Calculated properties

## NiNb3C (#63)
r2SCAN results
orbital-resolved DOS at E_F for Nb 4d (eV⁻¹ per Nb atom): 0.82
orbital-resolved DOS at E_F for Ni 3d (eV⁻¹ per Ni atom): 0.74
orbital-resolved DOS at E_F for C 2p (eV⁻¹ per C atom): 0.064

## Bi4CuNiLa2 (#115)
r2SCAN+rVV10 results
orbital-resolved DOS at E_F for La 5d (eV⁻¹ per La atom): 0.41
orbital-resolved DOS at E_F for La 4f (eV⁻¹ per La atom): 0.11
orbital-resolved DOS at E_F for Ni 3d (eV⁻¹ per Ni atom): 0.85
orbital-resolved DOS at E_F for Cu 3d (eV⁻¹ per Cu atom): 0.11
orbital-resolved DOS at E_F for Bi 6s (eV⁻¹ per Bi atom): 0.021
orbital-resolved DOS at E_F for Bi 6p (eV⁻¹ per Bi atom): 0.36

## InMnMgS4 (#74)
r2SCAN results
orbital-resolved DOS at E_F for Mn 3d (eV⁻¹ per Mn atom): 0.35
orbital-resolved DOS at E_F for In 5s (eV⁻¹ per In atom): 0.001
orbital-resolved DOS at E_F for In 5p (eV⁻¹ per In atom): 0.014
orbital-resolved DOS at E_F for S 3p (eV⁻¹ per S atom): 0.18

## Ti4MnTe8 (#12)
r2SCAN+rVV10 results
orbital-resolved DOS at E_F for Mn 3d (eV⁻¹ per Mn atom): 0.17
orbital-resolved DOS at E_F for Ti 3d (eV⁻¹ per Ti atom): 1.05
orbital-resolved DOS at E_F for Te 5s (eV⁻¹ per Te atom): 0.006
orbital-resolved DOS at E_F for Te 5p (eV⁻¹ per Te atom): 0.15

## AlAu2Pd4 (#1)
r2SCAN results
orbital-resolved DOS at E_F for Pd 4d (eV⁻¹ per Pd atom): 0.30
orbital-resolved DOS at E_F for Au 5d (eV⁻¹ per Au atom): 0.11
orbital-resolved DOS at E_F for Al 3p (eV⁻¹ per Al atom): 0.28

## V3CuO8 (#8)
r2SCAN results
orbital-resolved DOS at E_F for Cu 3d (eV⁻¹ per Cu atom): 2.06
orbital-resolved DOS at E_F for V 3d (eV⁻¹ per V atom): 0.42
orbital-resolved DOS at E_F for O 2p (eV⁻¹ per O atom): 0.096

## La5Sn (C2/m)
r2SCAN results
orbital-resolved DOS at E_F for La 5d (eV⁻¹ per La atom): 1.16
orbital-resolved DOS at E_F for La 4f (eV⁻¹ per La atom): 0.13
orbital-resolved DOS at E_F for Sn 5s (eV⁻¹ per Sn atom): 0.028
orbital-resolved DOS at E_F for Sn 5p (eV⁻¹ per Sn atom): 0.33

## FeGdB4 (#55)
r2SCAN results
orbital-resolved DOS at E_F for Gd 5d (eV⁻¹ per Gd atom): 0.13
orbital-resolved DOS at E_F for Gd 4f (eV⁻¹ per Gd atom): 0.028
orbital-resolved DOS at E_F for Fe 3d (eV⁻¹ per Fe atom): 0.62
orbital-resolved DOS at E_F for B 2p (eV⁻¹ per B atom): 0.084

## Fe2HfSn (Fm-3m)
r2SCAN results
orbital-resolved DOS at E_F for Fe 3d (eV⁻¹ per Fe atom): 0.91
orbital-resolved DOS at E_F for Hf 5d (eV⁻¹ per Hf atom): 0.21
orbital-resolved DOS at E_F for Sn 5s (eV⁻¹ per Sn atom): 0.008
orbital-resolved DOS at E_F for Sn 5p (eV⁻¹ per Sn atom): 0.092

## In2Cr2F7 (Cmmm)
r2SCAN+U results
orbital-resolved DOS at E_F for In 5s (eV⁻¹ per In atom): 0.54
orbital-resolved DOS at E_F for In 5p (eV⁻¹ per In atom): 0.040
orbital-resolved DOS at E_F for Cr 3d (eV⁻¹ per Cr atom): 0.052
orbital-resolved DOS at E_F for F 2p (eV⁻¹ per F atom): 0.041

## Ti3NiZn2 (P4mm)
r2SCAN results
orbital-resolved DOS at E_F for Ti 3d (eV⁻¹ per Ti atom): 0.81
orbital-resolved DOS at E_F for Ni 3d (eV⁻¹ per Ni atom): 0.30
orbital-resolved DOS at E_F for Zn 3d (eV⁻¹ per Zn atom): 0.013

## Y6Mg5Sn (Cmmm)
r2SCAN results
orbital-resolved DOS at E_F for Y 4d (eV⁻¹ per Y atom): 1.40
orbital-resolved DOS at E_F for Sn 5s (eV⁻¹ per Sn atom): 0.011
orbital-resolved DOS at E_F for Sn 5p (eV⁻¹ per Sn atom): 0.21

## MnVB2 (#62)
r2SCAN results
orbital-resolved DOS at E_F for V 3d (eV⁻¹ per V atom): 0.93
orbital-resolved DOS at E_F for Mn 3d (eV⁻¹ per Mn atom): 0.86
orbital-resolved DOS at E_F for B 2p (eV⁻¹ per B atom): 0.081

## In6Ni6La (#71)
r2SCAN results
orbital-resolved DOS at E_F for La 5d (eV⁻¹ per La atom): 0.81
orbital-resolved DOS at E_F for La 4f (eV⁻¹ per La atom): 0.079
orbital-resolved DOS at E_F for Ni 3d (eV⁻¹ per Ni atom): 0.63
orbital-resolved DOS at E_F for In 5s (eV⁻¹ per In atom): 0.041
orbital-resolved DOS at E_F for In 5p (eV⁻¹ per In atom): 0.40

## Sc4IrAl (F-43m)
r2SCAN results
orbital-resolved DOS at E_F for Sc 3d (eV⁻¹ per Sc atom): 0.63
orbital-resolved DOS at E_F for Ir 5d (eV⁻¹ per Ir atom): 0.094
orbital-resolved DOS at E_F for Al 3p (eV⁻¹ per Al atom): 0.19

## AgMnTe3 (R-3)
r2SCAN+rVV10 results
orbital-resolved DOS at E_F for Ag 4d (eV⁻¹ per Ag atom): 0.16
orbital-resolved DOS at E_F for Mn 3d (eV⁻¹ per Mn atom): 0.27
orbital-resolved DOS at E_F for Te 5s (eV⁻¹ per Te atom): 0.013
orbital-resolved DOS at E_F for Te 5p (eV⁻¹ per Te atom): 0.68